Within MACE-MPA-0 (machine-learned potential), GaGe2SbS5 (space group P3m1) (remark: doubtful: it includes the strain energy of another functional's geometry) is found to have a formation energy of -0.27 eV/atom.
Within DFT (PBE), a freestanding sheet of Ge2PBr is found to have a calculated smallest direct gap of 1.284 eV.
InAlN2 (space group P3m1) (+2% biaxial strain in the (11-20) plane, other dimensions held) was studied in DFT (PBEsol), where its mean distance to the nearest neighbour equals 1.978 Å, its shortest distance from N to its first shell of neighbours equals 1.893 Å and its longest distance from N to its first shell of neighbours equals 2.217 Å.
the Co-Ag-Cu compound CoAgCu2 (space group Pmm2) (-1.6% [001] uniaxial strain) was studied in DFT (PBEsol), where its lattice constant a equals 2.575 Å, its lattice constant b equals 4.254 Å, its lattice constant c equals 4.559 Å, its density equals 9.772 g/cm³, its mean distance to the nearest neighbour equals 2.529 Å and its shortest distance from Co to its first shell of neighbours equals 2.555 Å.
the Ti-Zn compound TiZn2 (space group I4/mmm) was studied in PET-OMat-S (machine-learned potential), where its bulk modulus equals 96 GPa.
K2OsCl4Br2 (space group Imm2) (at 1 gigapascals) was studied in DFT (PBEsol), where its lattice constant a equals 6.927 Å, its lattice constant b equals 9.607 Å, its lattice constant c equals 6.879 Å, its density equals 4.135 g/cm³, its mean distance to the nearest neighbour equals 2.597 Å and its shortest distance from Os to its first shell of neighbours equals 2.318 Å.
Within rev-vdW-DF2, tungsten tin sulfide (WSnS4) (space group P-6m2) is found to have a formation energy of -0.46 eV/atom.
Ge2C (space group Fd-3m) was studied in PET-OMAD-S (machine-learned potential), where its volume equals 14.3 Å³/atom.
Within PBEsol+SOC, wurtzite AlAs (space group P63mc) (remark: doubtful: it includes the strain energy of another functional's geometry) is found to have a formation energy of -0.43 eV/atom. Experiment gives AlAs (F-43m) a formation enthalpy of -27.8 kcal/mol (298 K).
Within DFT (PBEsol), copper gallium selenide (CuGa5Se8) (space group F-43m) (with the lattice vectors of CuAl5Se8) (remark: without LO-TO splitting) is found to have a highest zone-center phonon frequency of 261 cm-1.
aluminum niobate (AlNbO4) (space group Pbcn) (under biaxial strain of +1.2% in the (001) plane) was studied in r2SCAN meta-GGA, where its static dielectric constant equals 91.3. When unstrained AlNbO4 (C2/m) is measured, the static permittivity is 12 (ceramic, microwave frequency).
A freestanding sheet of tin disulfide (SnS2) (isotropic in-plane strain of +3%) was studied in TPSS, where its energy relative to the unstrained cell equals 18.09 meV/atom and its mean in-plane stress, positive in tension equals 2.298 N/m.